[GGA-PBEsol] Ca2O6SnTi in Fm-3m (remark: doubtful: the cell is unstable against strain in DFT): elastic constant C11 = 332.4 GPa, elastic constant C12 = 96.12 GPa, elastic constant C44 = -324.9 GPa